DFT results

- tetragonal SrHfZn2Sb4 [No. 99], pressure: 2 GPa: PBE volume 24.5 Å³ per atom
- SbNiS3 [C2/m]: LDA density of states within about 0.2 eV of the Fermi level 0.549 states/eV per atom
- tetragonal TiVCu3Cd3 [No. 99]: MS2 density of states within about 0.2 eV of the Fermi level 0.570 states/eV per atom, spin polarisation near the Fermi level -31.00 %, largest spin moment on one atom 2.000 μB
- orthorhombic BaCaHf2O6 [No. 25], in the BaCaTi2O6 lattice: PBEsol mean distance to the nearest neighbour 2.070 Å, mean distance from the Hf site to its 6 nearest neighbours 1.971 Å